Crystal; System; Method; Remark; Result
Ni(CH3CH(CH3)NC(CH3)NC(CH3)CH3)(ads) on NiAl(110) (Al/Ni-terminated); -; rev-vdW-DF2; -; "minimum bond length from adsorbed-species nickel to surface aluminum 2.25 angstrom; shortest bond from adsorbate Ni to surface Ni 2.52 angstrom; minimum bond length from adsorbed-species carbon to surface aluminum 2.07 angstrom; minimum bond length from adsorbed-species nitrogen to surface aluminum 1.99 angstrom; minimum bond length from adsorbed-species nitrogen to surface nickel 2.03 angstrom; r_max(C–C), adsorbate-internal bonds 1.53 angstrom"
gaseous Ru(EtCp); name: (ethylcyclopentadienyl)ruthenium; PBE0-D3(BJ)//ωB97X-D3(BJ); -; ionisation energy (vertical) 5.57 eV
SiO2 glass; one CO molecule, one amorphous cell, at its Si9O9 ring bottleneck, nearest atom 2.25 Å from the center in the gas-free matrix, minimum penetrant–matrix distance C–O 2.56 Å; transition-state theory on r2SCAN+rVV10; "not checked against measurements; a learned potential made the glass; uncertain by an order of magnitude or more; a real film may be far more permeable"; "log10 of that cell's dilute-gas permeability in mol/(m s Pa) at 25 °C -29.0; log10 of that cell's dilute-gas permeability in mol/(m s Pa) at 200 °C -24.0; log10 of that cell's dilute-gas permeability in mol/(m s Pa) at 400 °C -21.4; log10 of that cell's dilute-gas permeability in mol/(m s Pa) at 900 °C -18.7"
monoclinic (P21/c) Hf0.5Zr0.5O2 with La on 6.25% of the cation sites, Si on 3.12% of the cation sites and compensating vacancies on 1.56% of the O sites; stress-free, one quasi-random Zr15Hf14La2SiO63 cell; r2SCAN+rVV10; -; "effective coordination number of silicon 4.0; mean Si bond length 1.673 angstrom; effective coordination number of oxygen 3.1; mean O bond length 2.105 angstrom"